Simulation summary

At the DFT (r2SCAN) level, HfZrBr2Cl6 (P1) (remark: doubtful: it includes the strain energy of another functional's geometry) shows an energy of mixing from HfZrCl8 and HfZrBr8 in the P2 structure of 1.207 meV/atom. According to PW91, HfZrBr4Cl4 (P2) (remark: doubtful: it includes the strain energy of another functional's geometry) has an energy of mixing from HfZrCl8 and HfZrBr8 in the P2 structure of -1.681 meV/atom.